DFT results

ordered MgGe0.5Si0.5As2 (No. 82) (at the lattice parameters of Mg2SnSiAs4) was studied in CAM-B3LYP, where its theoretical lowest direct bandgap equals 3.983 eV.
Within revM11, YSc2AlN4 (No. 166) is found to have a theoretical lowest direct bandgap of 8.258 eV.
HfZrTiS6 (No. 8) (under uniaxial strain of -2.4% in the [010] direction) was studied in HSE06+D3(BJ), where its theoretical lowest direct bandgap equals 1.224 eV.
Mg2Si2P3Sb (C2) (on the lattice of Mg2Si2P3As) was studied in WC, where its theoretical lowest direct bandgap equals 0.733 eV.